DFT results

- MgCdBeS3 (P3m1): PBEsol long-wavelength refractive index (mean over directions) 2.276, birefringence (extraordinary less ordinary index) 0.013
- half-Heusler NbFeBi (F-43m): PBEsol long-wavelength refractive index (mean over directions) 5.119, birefringence (extraordinary less ordinary index) 0.000
- ZrCoP (F-43m): PBEsol long-wavelength refractive index (mean over directions) 4.179, birefringence (extraordinary less ordinary index) 0.000
- Ca2PBr (R-3m): PBEsol long-wavelength refractive index (mean over directions) 2.430
- CaMg2As2 (P-3m1): PBEsol long-wavelength refractive index (mean over directions) 3.025
- AlGa2P2As (I-4m2): PBEsol long-wavelength refractive index (mean over directions) 3.255
- ScInYN3 (P3m1): PBEsol long-wavelength refractive index (mean over directions) 3.066
- ScGaAlN3 (P3m1): PBEsol long-wavelength refractive index (mean over directions) 2.831